rVV10 gives ordered In$_2$Se$_{0.5}$S$_{2.5}$ (Cm, #8) a calculated electronic band gap of 0.74 eV.